## amorphous InGaZnO4 cooled from the melt at 3 K/ps, In atom (bonded to 6 O at 2.08 to 2.41 Å), melt-quench model no. 5, without defects
HSE06 on r2SCAN geometries results
remark: such values missed their lab check, which had only other elements; a learned potential made the glass
¹¹⁵In C_Q: 251 MHz